Calculations on cubic SiC2N4(111) with a hexagonal Ca5P3O12F(0001) overlayer with r²SCAN+rVV10 with HSE06 band edges yield a VBO (Ca5P3O12F relative to SiC2N4) of -0.634 eV and a CBO (Ca5P3O12F relative to SiC2N4) of 1.35 eV. Calculations on cubic CaSe(100) with an orthorhombic Sb2Se3(100) overlayer with r²SCAN+rVV10 with HSE06 band edges yield a VBO (Sb2Se3 relative to CaSe) of -0.343 eV and a CBO (Sb2Se3 relative to CaSe) of -1.85 eV. With r²SCAN+rVV10 with HSE06 band edges, we obtain for P63/mmc BN(0001) on R-3 Y6WO12(10-11) a VBO (BN relative to Y6WO12) of 1.80 eV and a CBO (BN relative to Y6WO12) of 2.90 eV. Calculations on R-3c LaAlO3(11-20) on Pbcn MgTe2O5(001) with r²SCAN+rVV10 with HSE06 band edges yield a VBO (LaAlO3 relative to MgTe2O5) of -1.65 eV and a CBO (LaAlO3 relative to MgTe2O5) of 0.325 eV.